| crystal | space group | functional | result |
|---|---|---|---|
| CsH4F5 | I41/a | DFT-r2SCAN | Cs 5p electron count per atom (filled states) 6.0; Cs 5p-band center vs. VBM (occupied states) -2.98 eV; H 1s electron count per atom (filled states) 0.3; H 1s-band center vs. VBM (occupied states) -4.42 eV; F 2p electron count per atom (filled states) 5.6; F 2p-band center vs. VBM (occupied states) -1.07 eV |
| hexagonal Cu-Hf-Sn compound Cu2HfSn | P6_3/mmc | DFT-r2SCAN | Sn 5p electron count per atom (filled states) 3.4; band center ε_5p − EF of occupied Sn states -4.04 eV |
| ZnGe13Si17P | Pm | DFT-r2SCAN | Zn 3d electron count per atom (filled states) 9.9; band center ε_3d − EF of occupied Zn states -6.85 eV; Ge 4s electron count per atom (filled states) 1.3; band center ε_4s − EF of occupied Ge states -9.24 eV; Ge 4p electron count per atom (filled states) 2.7; band center ε_4p − EF of occupied Ge states -3.63 eV |
| cubic cesium silver iridium fluoride (Cs2AgIrF6) | Fm-3m | DFT-r2SCAN | Cs 5p electron count per atom (filled states) 5.9; Cs 5p-band center vs. VBM (occupied states) -7.49 eV; Ag 4d electron count per atom (filled states) 9.9; Ag 4d-band center vs. VBM (occupied states) -2.14 eV; Ir 5d electron count per atom (filled states) 7.0; Ir 5d-band center vs. VBM (occupied states) -1.66 eV |
| monoclinic BiCoO(PO4) | P2_1/c | r2SCAN+U | Bi 6s electron count per atom (filled states) 1.8; Bi 6s-band center vs. VBM (occupied states) -8.36 eV; Bi 6p electron count per atom (filled states) 1.3; Bi 6p-band center vs. VBM (occupied states) -3.97 eV; Co 3d electron count per atom (filled states) 7.2; Co 3d-band center vs. VBM (occupied states) -2.26 eV |
| rhombohedral potassium yttrium gallium chloride (K2YGaCl6) | R3 | r2SCAN+rVV10 | Cl 3p electron count per atom (filled states) 5.5; Cl 3p-band center vs. VBM (occupied states) -2.40 eV |
| rhombohedral cesium lanthanum actinium sulfide (Cs4LaAc3S8) | R-3m | r2SCAN+rVV10 | Ac 5f electron count per atom (filled states) 0.5; Ac 5f-band center vs. VBM (occupied states) -1.81 eV; S 3p electron count per atom (filled states) 4.9; S 3p-band center vs. VBM (occupied states) -0.79 eV |
| Mg2PdIn5 | Cmcm | DFT-r2SCAN | Pd 4d electron count per atom (filled states) 9.5; band center ε_4d − EF of occupied Pd states -3.55 eV; In 5s electron count per atom (filled states) 1.3; band center ε_5s − EF of occupied In states -5.20 eV; In 5p electron count per atom (filled states) 2.2; band center ε_5p − EF of occupied In states -3.32 eV |
| monoclinic sodium cerium protactinium selenide (Na3CePa2Se6) | C2/m | r2SCAN+rVV10 | Se 4p electron count per atom (filled states) 4.6; band center ε_4p − EF of occupied Se states -3.90 eV |
| tetragonal Sn5Se4S | I4/mmm | r2SCAN+rVV10 | Sn 5s electron count per atom (filled states) 1.9; band center ε_5s − EF of occupied Sn states -6.41 eV; Sn 5p electron count per atom (filled states) 1.7; Se 4p electron count per atom (filled states) 4.5; band center ε_4p − EF of occupied Se states -3.74 eV; S 3p electron count per atom (filled states) 4.6 |
| orthorhombic Zr4C2Sb | Cmcm | DFT-r2SCAN | Zr 4d electron count per atom (filled states) 3.0; band center ε_4d − EF of occupied Zr states -2.53 eV; C 2p electron count per atom (filled states) 3.3; band center ε_2p − EF of occupied C states -3.02 eV; Sb 5s electron count per atom (filled states) 1.5; band center ε_5s − EF of occupied Sb states -10.39 eV |
| triclinic silver lead bismuth fluoride (Ag2PbBiF8) | P-1 | DFT-r2SCAN | Bi 6s electron count per atom (filled states) 1.9; band center ε_6s − EF of occupied Bi states -8.43 eV; Bi 6p electron count per atom (filled states) 0.9; band center ε_6p − EF of occupied Bi states -5.20 eV; F 2p electron count per atom (filled states) 5.6; band center ε_2p − EF of occupied F states -3.81 eV |